Calculated properties

According to PBEsol, intermetallic In5Ga3Bi8 (C2/m, no. 12) has a bulk modulus of 51 GPa.
At the HSE06 level, the uranium rhenium oxide U3ReO12 (Im-3m, no. 229) shows a largest spin moment on one atom of 0.250 μB.
According to r²SCAN, intermetallic Ba4MgAgSn4 (Cm, no. 8) has a lattice constant a of 12.35 Å, a lattice constant b of 5.176 Å, a lattice constant c of 12.50 Å, a density of 5.509 g/cm³, a mean distance to the nearest neighbour of 3.209 Å and a β of the conventional cell of 119.3 °.
According to PET-OMat-S (machine-learned potential), Sc3CoRh2Pt6 (C2/m) (-3.6% biaxial strain in the (001) plane) has a volume of 14.8 Å³ per atom.
According to BEEF-vdW, intermetallic Co4Pd3 (C2/m, no. 12) (FM ordering) has a magnetic moment of 1.14 μB per atom.
At the rev-vdW-DF2 level, the tin indium telluride Sn2In2Te5 (P3m1, no. 156) (P3m1 ordered phase, 21% dissimilar pairs) shows a volume of 31.6 Å³ per atom.
According to PBE0, the zinc magnesium sulfide Zn3MgS4 (Cmmm, no. 65) has an onset of strong absorption (10 per μm) of 4.338 eV, a reflectance at 589 nm of 20.47 %, a refractive index at 589 nm of 2.652, an extinction coefficient at 589 nm of 0.002, a refractive index at 193 nm of 3.582 and an extinction coefficient at 193 nm of 2.130.
At the r²SCAN level, intermetallic PaRu2In (Fm-3m, no. 225) shows a longitudinal speed of sound in a polycrystal of 4.340 km/s, a transverse speed of sound in a polycrystal of 1.733 km/s and an elastic Debye temperature of 221.5 K.
At the r2SCAN+rVV10 level, intermetallic TiTaFePt (F-43m, no. 216) (fixed TiTaFeCo cell) shows a magnetic moment of 0.38 μB per atom.
According to BEEF-vdW, the iron cobalt palladium boride Fe4Co3PdB4 (Amm2, no. 38) has a magnetic moment of 0.87 μB per atom.
According to HSE06+D3(BJ), ZrW2S5Te (P3m1, no. 156) has a calculated band gap of 0.00 eV.
According to HSE06, intermetallic CoNi2In3 (P-3m1, no. 164) has a calculated band gap of 0.00 eV.
According to BEEF-vdW, intermetallic YZn3Al2 (Cmmm, no. 65) has a density of states within about 0.2 eV of the Fermi level of 0.467 states/eV per atom.
According to PET-OMat-S (machine-learned potential), intermetallic Zr2Nb2FeCo (P42_12, no. 90) has a lowest optical phonon at the zone centre (negative if imaginary) of 76.55 cm⁻¹.
According to LDA, half-Heusler PbPtHf (remark: without LO-TO splitting) has a highest zone-center phonon of 158 cm⁻¹.
At the PBEsol level, intermetallic RuNi2Cu2Al5 (P4mm, no. 99) shows a density of states within about 0.2 eV of the Fermi level of 0.278 states/eV per atom, a shear modulus (Hill average) of 84.74 GPa, a Young's modulus (Hill average) of 216.4 GPa, an elastic constant C11 of 235.3 GPa, an elastic constant C12 of 128.0 GPa and an elastic constant C13 of 120.5 GPa.
At the PET-OMAD-S (machine-learned potential) level, intermetallic SrMgGa4 (P6/mmm, no. 191) shows a lowest optical phonon at the zone centre (negative if imaginary) of 71.22 cm⁻¹.
At the PBEsol level, the yttrium palladium antimonide YPd6Sb (P4/mmm, no. 123) (remark: without LO-TO splitting) shows a highest zone-center phonon of 201 cm⁻¹.
According to rev-vdW-DF2, PbSrAsBr (R3m) (on the lattice of PbSrPBr) has an electron effective mass of 0.20 electron masses.
At the PET-OMAD-S (machine-learned potential) level, the magnesium lithium tin sulfide MgLi2SnS4 (I-42m, no. 121) shows a bulk modulus of 40 GPa.
At the HSE06 level, In3AlSb4 (P2/m) (+3.6% shear strain between [100] and [010]) shows a density of states within about 0.2 eV of the Fermi level of 0.484 states/eV per atom.
At the PBEsol level, intermetallic HfPdAgAl (F-43m, no. 216) shows a formation energy of -0.50 eV per atom.
According to RPA@r2SCAN, TlMoOF2 (P4/mmm, no. 123) has a formation energy of -1.63 eV per atom.
At the HSE06 level, the zirconium niobium germanide Zr2Nb2Ge3 (C2/m, no. 12) shows a calculated band gap of 0.00 eV.